First-principles data

C5H2N4 [Pca21] by r²SCAN+rVV10 shifted to the HSE06 gap -> refractive index at long wavelengths 1.85, electronic permittivity 3.43, refractive index at 589 nm 1.94, birefringence at long wavelengths 0.347, birefringence at 589 nm 0.364, Abbe number 11
orthorhombic AlLiSe2 [#33] by r²SCAN -> elastic constant (C44) 20.5 GPa, elastic constant (C55) 15.7 GPa, elastic constant (C66) 22.6 GPa
orthorhombic VNiZnO<sub>4</sub> [Imma] by r²SCAN+U -> nearest neighbours (V–O) 1.87 Å, nearest neighbours (Zn–O) 1.96 Å, nearest neighbours (Ni–O) 2.05 Å
orthorhombic Sn<sub>2</sub>Ga<sub>2</sub>Au<sub>7</sub>Ca [Cmmm] by r²SCAN -> colour CIELAB (L*) 88, colour CIELAB (a*) 0.00, colour CIELAB (b*) 0.00, colour CIELAB (C*) 1
monoclinic Al<sub>4</sub>Cu<sub>2</sub>Zr [P2<sub>1</sub>/m] by r²SCAN -> electrons per atom (filled shells, Zr 4d) 3.4, band centre from the Fermi level (filled shells, Zr 4d) -2.45 eV, electrons per atom (filled shells, Cu 3d) 9.7, band centre from the Fermi level (filled shells, Cu 3d) -4.54 eV, electrons per atom (filled shells, Al 3p) 2.3, band centre from the Fermi level (filled shells, Al 3p) -4.03 eV
hexagonal InTa<sub>4</sub>C<sub>2</sub>S [P-6m2] by r²SCAN -> formation energy -0.64 eV/atom
rhombohedral Pt<sub>2</sub>RhRu [R3m] by r²SCAN -> formation energy -0.01 eV/atom
tetragonal Ca<sub>2</sub>H<sub>4</sub>F<sub>13</sub>As [P4<sub>3</sub>22] by r²SCAN -> field gradient Vzz (Ca) 2.53 ×10²¹ V/m², field gradient's asymmetry (Ca) 0.48, quadrupole coupling size (Ca) 2.49 MHz, highest NQR line (Ca) 0.521 MHz, field gradient Vzz (As) -1.45 ×10²¹ V/m², field gradient's asymmetry (As) 0.73
cubic Mn<sub>13</sub>Tb<sub>10</sub>C<sub>18</sub> [I-43m] by r²SCAN -> formation energy -0.36 eV/atom
orthorhombic RhHoSi [Pnma] by r²SCAN -> states at the Fermi level per eV per atom of its element (Ho 5d) 0.45, states at the Fermi level per eV per atom of its element (Rh 4d) 0.37, states at the Fermi level per eV per atom of its element (Si 3p) 0.31
cubic AmNaCs<sub>2</sub>Cl<sub>6</sub> [Fm-3m] by r²SCAN+rVV10 -> volume 31.2 Å³/atom
BiCo2GaS6 [P21/m] by r²SCAN -> mean Bader basin volume (Bi) 21.4 Å³, mean Bader basin volume (Co) 9.5 Å³, mean Bader basin volume (Ga) 12.2 Å³, mean Bader basin volume (S) 22.2 Å³
orthorhombic Zn<sub>13</sub>Cu<sub>3</sub> [Amm2] by r²SCAN -> colour CIELAB (L*) 86, colour CIELAB (a*) -1, colour CIELAB (b*) -5, colour CIELAB (C*) 5
Hf3Au2Zn4 [C2/m] by r²SCAN -> resistivity times mean free path along worst axis 20.6 ×10⁻¹⁶ Ω m²
Ga27As26N [F-43m] by r²SCAN -> nearest neighbours (Ga–N) 2.08 Å, nearest neighbours (Ga–As) 2.43 Å
tetragonal GaRuSc<sub>2</sub>C [P4/mmm], 99Ru Mössbauer resonance by r²SCAN -> isomer shift against Ru metal (Ru) -0.12 mm/s, quadrupole coupling (Ru) -1.65 mm/s, field gradient Vzz (Ru) -21.3 ×10²¹ V/m², field gradient's asymmetry (Ru) 0.00
Sc5Ir6Sn [Immm], 193Ir Mössbauer spectrum by r²SCAN -> mean isomer shift against Ir metal 0.55 mm/s
orthorhombic SnBa<sub>2</sub>SbTe<sub>5</sub> [Cmc2<sub>1</sub>], 121Sb Mössbauer resonance by r²SCAN+rVV10 -> isomer shift against InSb (Sb) -6.26 mm/s, quadrupole coupling (Sb) -5.12 mm/s, field gradient Vzz (Sb) 11.7 ×10²¹ V/m², field gradient's asymmetry (Sb) 0.62
trigonal VSrSbO<sub>6</sub> [P-31c] by HSE06 -> calculated least direct gap 3.28 eV, calculated band gap with spin-orbit coupling 3.24 eV, calculated least direct gap with spin-orbit coupling 3.27 eV
trigonal TiBiGeO<sub>6</sub> [P-31c] by r²SCAN -> plasma frequency 2.24 eV, rms Fermi velocity 2.87 ×10⁵ m/s, resistivity times mean free path 30.9 ×10⁻¹⁶ Ω m², lowest plasma frequency 1.90 eV, highest plasma frequency 2.79 eV, resistivity times mean free path along best axis 21.6 ×10⁻¹⁶ Ω m²
monoclinic RbCsTe<sub>5</sub> [Cm] by r²SCAN+rVV10 -> bulk over shear modulus 1.97, longitudinal sound speed 2.40 km/s, transverse sound speed 1.32 km/s, mean sound speed 1.48 km/s, Debye temperature 128 K, minimum lattice thermal conductivity 0.24 W/(m K)
hexagonal IrMn<sub>3</sub>Nb<sub>2</sub> [P6<sub>3</sub>/mmc] by r²SCAN -> elastic constant (C11) 285 GPa, elastic constant (C12) 96.4 GPa, elastic constant (C13) 94.5 GPa, elastic constant (C33) 342 GPa, elastic constant (C44) 111 GPa
tetragonal RuW<sub>2</sub>Ta<sub>3</sub> [P4/mmm] by r²SCAN -> calculated band gap 0.00 eV
orthorhombic Sr<sub>2</sub>SiS<sub>4</sub> [Pnma] by r²SCAN -> mean Bader charge (Sr) 1.59 e, mean Bader charge (Si) 2.74 e, mean Bader charge (S) -1.48 e